DFT (PBEsol) predicts that Y₂MnGa₃ [P6₃/mmc] has a density of electronic states g(E) within roughly 0.4 eV on either side of the Fermi level of 0.745 states/eV per atom, a spin polarization near the Fermi level of -22.17 % and a largest on-site spin moment of 2.816 μB. r2SCAN+SOC predicts that SrIr₂Zn [R3̄m] has a density of electronic states g(E) within roughly 0.4 eV on either side of the Fermi level of 0.683 states/eV per atom. DFT (r2SCAN) gives a neutral missing zinc atom (v_Zn) (site 4 of 4) in ordered ZnS₀.₅Se₀.₅ [Pmc2₁] (32-atom simulation cell, with respect to the elemental phases) an E_f of 4.07 eV. hybrid DFT (HSE06) gives a neutral palladium-on-rhodium antisite (Pd_Rh) in LaRhPd₂Al₄ [R3̄m] (cell size N_atoms = 32) a density of electronic states g(E) within roughly 0.4 eV on either side of the Fermi level of 0.388 states/eV per atom. hybrid DFT (HSE06) predicts that a 2D slab of HfTeSe₄ has a calculated maximum bandgap in the neighbourhood of the Fermi energy of 1.509 eV and a calculated energy gap between occupied and unoccupied states of 1.509 eV. DFT (PBEsol) predicts that BaOsTeO₆ [P312] has a largest on-site spin moment of 1.515 μB. MS0 gives aluminum replacing palladium (Al_Pd) in Pd₂B [Pnnm] (on 1 of 16 sublattice sites) a density of electronic states g(E) within roughly 0.4 eV on either side of the Fermi level of 0.235 states/eV per atom. rVV10 predicts that a sheet of WMo4S4Se6 [Cm] (1 layer) has a cleavage energy Ecl of 0.45 J m⁻². HSE06+D3 gives a sheet of CuC4N2H4Cl2 [C2/m] (1 layer) a largest on-site spin moment of 0.662 μB. SOGGA gives B substituting for O in MgO2 [Pa-3] (1 in 32) a cell spin magnetic moment of 1 μB and a largest on-site spin moment of 0.115 μB. DFT (LDA) predicts that a (110) slab of InP (around 10 angstroms thick, outermost phosphorus swapped out for arsenic) has a calculated min. direct gap of 0.886 eV. PBEsol+DMFT predicts that MgFeF4 [C2/c] has a largest long-lived d-shell local moment in the paramagnetic state of 3.928 μB and an instantaneous d-shell moment (maximum over sites) of 3.937 μB. DFT (PBEsol) gives a (112̄0) slab of Ba₂AuSi [R3m] (8.9 Å thin film) an E_vac − EF of 2.53 eV. OFR2 gives a neutral missing hafnium atom (v_Hf) (12-fold site) in Hf₆GaBi₂ [P6̄2m] (27-atom simulation cell, with respect to the elemental phases) (remark: doubtful: it includes the strain energy of another functional's geometry) an E_f of 2.13 eV. AM05 gives TaRuCoGa [F4̄3m] a net magnetic moment μ of 0.16 μB per atom. hybrid DFT (HSE06) predicts that Fe substituting for Mn in TiVCrMn [P4mm] (1 in 8) has a ΔE_sub of -0.98 eV. DFT (PBEsol) predicts that a (101) slab of rutile WO₂ (4.7 Å thin film) (remark: doubtful: the cells may differ in a second way, such as a distortion that only some of them made, so their differences needn't come from the stated change) has a specific surface energy of 1.42 J m⁻². DFT (PBEsol) gives nickel replacing tin (Ni_Sn) in cubic SnO₂ [Pa3̄] (on 1 of 16 sublattice sites) a ΔE_sub of 4.18 eV. hybrid DFT (HSE06) gives bismuth replacing tellurium (Bi_Te) in ordered BeSe₀.₅Te₀.₅ [I4̄2d] (on 1 of 16 sublattice sites) a calculated maximum bandgap in the neighbourhood of the Fermi energy of 1.771 eV, a calculated energy gap between occupied and unoccupied states of 0.678 eV, a cell spin magnetic moment of 1 μB and a largest on-site spin moment of 0.290 μB. rev-vdW-DF2 predicts that ordered Ba₁.₅Sr₂.₅CaZn [Imm2] has a density of electronic states g(E) within roughly 0.4 eV on either side of the Fermi level of 1.235 states/eV per atom. DFT (r2SCAN) predicts that a neutral Ga vacancy (site 2 of 4) in In3Ga4AlN8 [R3m] (48-atom cell) has a cell spin magnetic moment of 3 μB and a largest on-site spin moment of 0.615 μB. PBEsol+U+SOC predicts that RbCrSe₂ [R3m] has a largest on-site spin moment of 3.318 μB and a maximum absolute site-resolved orbital moment m_orb of 0.007 μB. GW (G0W0@r2SCAN) gives alpha-PbO2-type GeO₂ a calculated maximum bandgap in the neighbourhood of the Fermi energy of 4.468 eV and a calculated energy gap between occupied and unoccupied states of 4.468 eV. Experiment gives GeO2 (rutile, P42/mnm) a band gap of 4.68 eV. r2SCAN+D3(BJ) gives a (001) slab of RhNbO₄ [P2/c] (10.2 Å thin film) a specific surface energy of 1.82 J m⁻².